Calculations on the neutral V_Sb defect (site 4 of 6) in AlGaIn4Sb6 [P3m1] (36 atoms per supercell, pure elements as reference) with r²SCAN (remark: doubtful) yield a formation energy E_f of 2.86 eV.
Calculations on the (010) surface of Ru4Ni [Immm] (3.7 Å film) with r²SCAN+rVV10 yield an electronic density of states near the Fermi level (within about 0.2 eV) of 1.652 states/eV per atom.
Calculations on the neutral V_Ti defect (site 2 of 4) in N8Ti7Zr [Cmmm] (simulation box of 32 atoms) with GGA-PBEsol yield an electronic density of states near the Fermi level (within about 0.4 eV) of 0.372 states/eV per atom.
With DD-RSH-CAM, we obtain for the neutral Mg_Zn defect (site 1 of 2) in Mg3O7Zn4 [C2/m] (simulation box of 42 atoms) a computed largest Eg near the Fermi energy of 5.865 eV and a computed energy gap between occupied and unoccupied states of 5.865 eV.
With GGA-PBEsol, we obtain for AuCuZr (100) [I4mm] (8.5 Å thick film) an electronic density of states near the Fermi level (within about 0.2 eV) of 0.758 states/eV per atom.
With MS1, we obtain for a (100)-cut slab of HfScSn (~8 Å thick ({110} of the parent tetragonal lattice)) an electronic density of states near the Fermi level (within about 0.2 eV) of 0.944 states/eV per atom.
With rev-vdW-DF2, we obtain for GaLaPd2 (11-20) [R-3m] (4.4 Å thick film) (remark: doubtful: it includes the strain energy of another functional's geometry) a surface formation energy of 1.22 J/m2.
Calculations on HfPt2S10Ta2 [P-1] with optPBE-vdW yield an electronic density of states near the Fermi level (within about 0.4 eV) of 0.296 states/eV per atom.
Calculations on the (010) surface of YB2C [Pbam] (6.8 Å film) with HSE (remark: doubtful: it includes the strain energy of another functional's geometry) yield a surface formation energy of 2.62 J/m2.
With HSE, we obtain for Pd4Rh (10-11) [R-3m] (4.7 Å thick film) a vacuum work function of 4.99 eV.
With HSE, we obtain for the N_O defect (site 2 of 2) in Ge2LuO8Ta [I-4] (1 out of 16) a ΔE_sub of 4.73 eV.
With PET-OMAD-S (machine-learned potential), we obtain for CaAl3Ge [P1] a modulus of rigidity (Hill average) of 12.30 GPa, an E_Hill of 34.44 GPa and a VRH Poisson's ratio of 0.401.
With DFT-LDA, we obtain for AlGaIn2Sc8 [Imm2] (remark: doubtful: it includes the strain energy of another functional's geometry) a formation energy of -0.42 eV atom⁻¹.
With HSE, we obtain for the neutral Sn_Si defect in GeSiSn [P-3m1] (24 atoms per supercell, pure elements as reference) (remark: doubtful: it includes the strain energy of another functional's geometry) a formation energy E_f of -0.01 eV.
Calculations on the Ta_Sc defect (site 2 of 2) in In3MgSc4 [Pmma] (1 out of 16) with GGA-PBEsol yield an electronic density of states near the Fermi level (within about 0.4 eV) of 0.834 states/eV per atom.
With r²SCAN, we obtain for the As_Sb defect (site 1 of 3) in In8P5Sb3 [P1] (1 out of 6) a lattice parameter along the a axis of 4.320 angstrom, a length of lattice vector b of 7.503 angstrom, a unit-cell edge length c of 14.39 angstrom, an average bond length at the dopant site (4 nearest neighbors) of 2.647 angstrom and an atomic volume change ΔΩ/Ω0 of -1.341 %.